Task: estimate the r²SCAN result for NiB2O4 (space group C2/c).
Answer: bulk modulus B 215 GPa

Task: estimate the r²SCAN result for ZnMoN2 (space group P63mc).
Answer: V/N 10.5 Å^3/atom